1. otherwise unpassivated Si(001)-(2×1), reaction GeH3* → GeH2* + H* (decomposition of an adsorbed fragment; the group's H moves to a surface Si atom that is three or more bonds from its site, and its Ge atom bonds to a surface Si atom that is two bonds from its site) at the two atoms of one dimer (Ge-GeH3 and Ge-H), lateral cell area of 2.36 nm²: r2SCAN+rVV10 (remark: a bare dimer is flat rather than buckled in some state; a structure isn't fully relaxed) d(H–Si) at the TS (bond formed) 1.67 angstrom, d(Ge–Si) at the TS (bond formed) 5.00 angstrom, R(Ge-H) in the transition-state geometry, bond broken 1.96 angstrom, lower bound on the size of the imaginary frequency along the reaction coordinate at the TS 756 cm^-1
2. otherwise unpassivated Si(001)-(2×1), reaction Ga(C2H5)2* → GaC2H5* + H* + C2H4(g) (β-hydride elimination; the group's β H atom goes to a surface Si atom that is three or more bonds from its site) at the two atoms of one dimer (Si-Ga(C2H5)2 and Si-H), lateral cell area of 2.36 nm²: r2SCAN+rVV10 (remark: the surface rearranged as it relaxed) d(H–Si) at the TS (bond formed) 1.62 angstrom, R(C-H) in the transition-state geometry, bond broken 1.52 angstrom, TS bond length of the shorter of the two Ga–C bonds that are cleaved 2.26 angstrom, TS bond length of the longer of the two Ga–C bonds that are cleaved 3.27 angstrom, lower bound on the size of the imaginary frequency along the reaction coordinate at the TS 594 cm^-1
3. amorphous SiO2 after drying, with exposed, strained Si and a free OH coverage of 1.4 per nm², reaction SiH4 → SiH3* + H*, slab cell with a surface area of 1.45 nm²: r2SCAN+rVV10 (remark: one patch of a glass that a learned potential made; the slab has a lower form) d_TS(H–Si) of the bond formed in the reaction 1.68 angstrom, d_TS(Si–O) of the bond formed in the reaction 2.12 angstrom, Si–O separation at the saddle point for the bond that breaks 1.79 angstrom, lower bound for the imaginary normal-mode frequency of the first-order saddle point 139 cm^-1
4. otherwise clean Si(001)-2×1, with one C atom just under the site, reaction SiH2* → SiH* + H* (decomposition of an adsorbed fragment; the group's H moves to a surface Si atom that is bonded to its site) bridging neighbouring atoms of two dimers in one row (Si and Si), 2.36 nm² cell: r2SCAN+rVV10 d(H–Si) at the TS (bond formed) 1.89 angstrom, R(Si-H) in the transition-state geometry, bond broken 1.64 angstrom, lower bound on the size of the imaginary frequency along the reaction coordinate at the TS 140 cm^-1